compound, system, functional, remark, ground-state QTAIM charge of C [e], "Bader charge on C in the core-hole state, including the charge of the hole [e]", adsorbate's uptake of Bader electrons in response to core ionisation (overstates the charge transfer)
α-cristobalite SiO2(101) surface with 4.9 single silanol groups per nm², "C atom (in C6H15O3Si; bonded to 3 H and C; one of 3 alike) of the adsorbed product of the step O-H* + Si(OEt)4 → O-Si(OEt)3* + EtOH, coverage 0.61 per nm²", r2SCAN on r2SCAN+rVV10 geometries, the product may have lower forms, 0.05, -1.09, 0.05